Compound & System & Functional & Remark & log10 of the equilibrium site occupancy (fraction of sites) by the intact molecule at 250 °C, neglecting reactions \\
\hline
dried a-SiO$_{2}$ substrate with strained Si exposed at the surface and free OH at 1.4 groups/nm² & MoOCl4 adsorbed, 10 Pa gas pressure, 1.45 nm² cell & transition-state theory on r²SCAN+rVV10 & not checked against measurements; one patch of a glass that a learned potential made; the slab has a lower form & -5.9 \\
amorphous Si3N4 with 4.3 NH2 and 4.3 NH per nm² & (cyclopentadienyl)trimethoxohafnium adsorbed, 1.16 nm² cell, gas at 10 Pa & transition-state theory on rev-vdW-DF2//r²SCAN+rVV10 & not checked against measurements; one patch of a glass that a learned potential made; the slab has a lower form & -9.9 \\
bare W(110) & dichlorobis(cyclopentadienyl)hafnium adsorbed, 1.13 nm² cell, gas at 10 Pa & transition-state theory on optB88-vdW//r²SCAN+rVV10 & not checked against measurements; the adsorbed molecule has a nearly broken bond & 0.0 \\
bare Ru(0001) slab & H2O adsorbed on a full inhibitor layer of acetylacetone (enol) (bound by Hacac → C5H7O2* + ½ H2; 2.5 per nm²), 10 Pa gas pressure, 1.57 nm² cell & transition-state theory on optB88-vdW//r²SCAN+rVV10 & r2SCAN+rVV10 missed its lab check on layers' densities and losses & -8.6 \\